Simulation summary

[PBE] tetragonal lead(II) titanate, -2% (110) biaxial strain: strain along the (110) plane normal = 0.894 %
[PBEsol] trigonal Ga2Al4NAs5 in P3m1: cell volume per atom = 20.6 A^3/atom
[PBEsol] CaF2-type nickel disilicide, -3% uniaxial deformation along [001], cell otherwise fixed: average DOS within approximately ±0.2 eV of the Fermi level = 0.291 states/eV per atom, mean carrier speed at the Fermi energy = 6.341 10⁵ m/s, energy difference ΔE with respect to the unstrained lattice = 7.575 meV/atom, uniaxial stress σ (positive in tension) = -6.660 GPa
[PBE] OII-hafnium(IV) oxide: static dielectric constant ε0 = 28.5; vs experiment: HfO2 (phase not stated): static permittivity 25 (bulk value)
[r²SCAN] hexagonal Sc2InGaS6 in P-6m2: theoretical Eg^dir = 0.534 eV
[PBE+D3(BJ)] HfSnSSe3 in P3m1, at 1.5 GPa: volumetric strain = -3.982 %
[PBEsol] TiNbCP in R3m: enthalpy of formation = -0.89 eV atom⁻¹
[PBEsol] hexagonal close-packed lanthanum metal, +0.8% (0001) biaxial strain: strain along the (0001) plane normal = -0.571 %
[r²SCAN] Ga8P3NAs4 in R3m (remark: doubtful): modulus of rigidity (Hill average) = 50.99 GPa, VRH Young's modulus = 127.1 GPa, elastic stiffness coefficient c11 = 156.8 GPa, elastic stiffness coefficient c12 = 53.33 GPa, elastic stiffness coefficient c13 = 38.20 GPa, elastic stiffness coefficient c33 = 178.2 GPa
[PBEsol] trigonal CuAlTe2 (copper aluminium ditelluride) in P3m1, -0.5% (0001) biaxial strain: strain along the (0001) plane normal = 0.292 %
[optB86b-vdW] PdNiSi2 in Pmn21: average DOS within approximately ±0.2 eV of the Fermi level = 0.290 states/eV per atom
[r²SCAN] orthorhombic GeSiO4 in P21212, at 8 GPa: theoretical Eg^dir = 4.014 eV